DFT results

At the ωB97M(2)//PBE0-D3(BJ) level, gaseous Al(CH3CH2CH2CH2)(CH3)2 (p = 10 Pa, p(N2) = 100 Pa) (remark: not checked against measurements) shows a log10 of the equilibrium fraction of formula units that are monomers (100 °C) of 0.0, a log10 of the equilibrium fraction of formula units that are monomers (200 °C) of 0.0, a log10 of the equilibrium fraction of formula units that are monomers (300 °C) of 0.0 and a log10 of the equilibrium fraction of formula units that are monomers (400 °C) of 0.0.
At the ωB97M(2)//PBE0-D3(BJ) level, gaseous Cu(Me-amd) (10 Pa in 100 Pa of N2, Me-amd: N,N'-dimethylacetamidinate) (remark: not checked against measurements) shows a log10 of the equilibrium fraction of formula units that are monomers (100 °C) of -23.7, a log10 of the equilibrium fraction of formula units that are monomers (200 °C) of -17.1, a log10 of the equilibrium fraction of formula units that are monomers (300 °C) of -12.8 and a log10 of the equilibrium fraction of formula units that are monomers (400 °C) of -9.7.
At the PBE0-D3(BJ) level, gaseous MoBr4 (p = 10 Pa, p(N2) = 100 Pa) (remark: not checked against measurements; a ground state's spin is unsure) shows a log10 of the equilibrium fraction of formula units that are monomers (100 °C) of 0.0, a log10 of the equilibrium fraction of formula units that are monomers (200 °C) of 0.0, a log10 of the equilibrium fraction of formula units that are monomers (300 °C) of 0.0 and a log10 of the equilibrium fraction of formula units that are monomers (400 °C) of 0.0.
According to ωB97M-V//PBE0-D3(BJ), gaseous MoO2F2 (p = 10 Pa, p(N2) = 100 Pa) (remark: not checked against measurements) has a log10 of the equilibrium fraction of formula units that are monomers (100 °C) of 0.0, a log10 of the equilibrium fraction of formula units that are monomers (200 °C) of 0.0, a log10 of the equilibrium fraction of formula units that are monomers (300 °C) of 0.0 and a log10 of the equilibrium fraction of formula units that are monomers (400 °C) of 0.0.
At the r2SCAN-D4//PBE0-D3(BJ) level, gaseous MoCl4 (10 Pa in 100 Pa of N2) (remark: not checked against measurements; a ground state's spin is unsure) shows a log10 of the equilibrium fraction of formula units that are monomers (100 °C) of 0.0, a log10 of the equilibrium fraction of formula units that are monomers (200 °C) of 0.0, a log10 of the equilibrium fraction of formula units that are monomers (300 °C) of 0.0 and a log10 of the equilibrium fraction of formula units that are monomers (400 °C) of 0.0.
According to ωB97M-V//PBE0-D3(BJ), gaseous RhCl(PF3)2 (p = 10 Pa, p(N2) = 100 Pa) (remark: not checked against measurements) has a log10 of the equilibrium fraction of formula units that are monomers (100 °C) of -9.6, a log10 of the equilibrium fraction of formula units that are monomers (200 °C) of -6.0, a log10 of the equilibrium fraction of formula units that are monomers (300 °C) of -3.8 and a log10 of the equilibrium fraction of formula units that are monomers (400 °C) of -2.2.
At the PBE0-D3(BJ) level, gaseous TaCl5 (p = 10 Pa, p(N2) = 100 Pa) (remark: not checked against measurements) shows a log10 of the equilibrium fraction of formula units that are monomers (100 °C) of 0.0, a log10 of the equilibrium fraction of formula units that are monomers (200 °C) of 0.0, a log10 of the equilibrium fraction of formula units that are monomers (300 °C) of 0.0 and a log10 of the equilibrium fraction of formula units that are monomers (400 °C) of 0.0.
At the r2SCAN-D4//PBE0-D3(BJ) level, gaseous ScCl3 (p = 10 Pa, p(N2) = 100 Pa) (remark: not checked against measurements) shows a log10 of the equilibrium fraction of formula units that are monomers (100 °C) of -7.5, a log10 of the equilibrium fraction of formula units that are monomers (200 °C) of -4.5, a log10 of the equilibrium fraction of formula units that are monomers (300 °C) of -2.6 and a log10 of the equilibrium fraction of formula units that are monomers (400 °C) of -1.2.
According to PBE0-D3(BJ), gaseous AlCl3 (p = 10 Pa, p(N2) = 100 Pa) (remark: not checked against measurements) has a log10 of the equilibrium fraction of formula units that are monomers (100 °C) of -3.2, a log10 of the equilibrium fraction of formula units that are monomers (200 °C) of -1.2, a log10 of the equilibrium fraction of formula units that are monomers (300 °C) of -0.1 and a log10 of the equilibrium fraction of formula units that are monomers (400 °C) of 0.0.
At the r2SCAN-D4//PBE0-D3(BJ) level, gaseous MoCl5 (p = 10 Pa, p(N2) = 100 Pa) (remark: not checked against measurements; a ground state's spin is unsure) shows a log10 of the equilibrium fraction of formula units that are monomers (100 °C) of 0.0, a log10 of the equilibrium fraction of formula units that are monomers (200 °C) of 0.0, a log10 of the equilibrium fraction of formula units that are monomers (300 °C) of 0.0 and a log10 of the equilibrium fraction of formula units that are monomers (400 °C) of 0.0.
At the ωB97M-V//PBE0-D3(BJ) level, gaseous WO2Cl2 (p = 10 Pa, p(N2) = 100 Pa) (remark: not checked against measurements) shows a log10 of the equilibrium fraction of formula units that are monomers (100 °C) of 0.0, a log10 of the equilibrium fraction of formula units that are monomers (200 °C) of 0.0, a log10 of the equilibrium fraction of formula units that are monomers (300 °C) of 0.0 and a log10 of the equilibrium fraction of formula units that are monomers (400 °C) of 0.0.
According to ωB97M-V//PBE0-D3(BJ), gaseous TiF4 (10 Pa in 100 Pa of N2) (remark: not checked against measurements) has a log10 of the equilibrium fraction of formula units that are monomers (100 °C) of 0.0, a log10 of the equilibrium fraction of formula units that are monomers (200 °C) of 0.0, a log10 of the equilibrium fraction of formula units that are monomers (300 °C) of 0.0 and a log10 of the equilibrium fraction of formula units that are monomers (400 °C) of 0.0.